crystal  space group  functional  result
Ba4Nb3O10  I4/mmm  DFT-r2SCAN  ρλ along the worst axis 63.3 ×10⁻¹⁶ Ω m²
CuGa3P2Se2  P-4m2  DFT-r2SCAN  B/G ratio 1.85; longitudinal sound velocity 5.26 km/s; speed of sound (transverse waves) 2.95 km/s; average elastic wave velocity v_m 3.28 km/s; Debye temperature 354 K; minimum lattice thermal conductivity κ_min 0.82 W/(m K)
PtSnS3  Pnma  r2SCAN+rVV10  wavelength of the reflectance dip 700 nm; R at the reflectance dip 38 %
TaO2  I41/a  DFT-r2SCAN  EFG V_zz (Ta) -8.71 ×10²¹ V/m²; electric field gradient asymmetry η at the tantalum nucleus 0.93; absolute value of the nuclear quadrupole coupling constant of tantalum 667 MHz; highest Ta NQR frequency 130 MHz
CaAc2TlN  P4/mmm  r2SCAN+rVV10  density of states at the Fermi level with spin-orbit coupling 0.23 per eV per atom
CrFe4Pd  F-43m  DFT-r2SCAN  mean Cr Bader volume 12.0 Å3; mean Fe Bader volume 12.0 Å3; mean Pd Bader volume 18.0 Å3
La5Sc4Sn4  I4/m  DFT-r2SCAN  bare plasma frequency ω_pl 1.50 eV; root mean square (RMS) electron velocity on the Fermi surface 2.15 ×10⁵ m/s; electrical resistivity times electron MFP 52.6 ×10⁻¹⁶ Ω m²; plasma frequency along the direction where it is lowest 1.01 eV; maximum plasma frequency 2.16 eV; figure of merit ρλ along the optimal transport axis 26.7 ×10⁻¹⁶ Ω m²
LaNi2B2  C2/c  DFT-r2SCAN  absorption cross section per particle volume (C_abs/V) for a small sphere immersed in water, 400 to 700 nm 17 μm²/μm³; absorption cross section per particle volume (C_abs/V) for a small sphere immersed in water, 700 to 1350 nm 6.1 μm²/μm³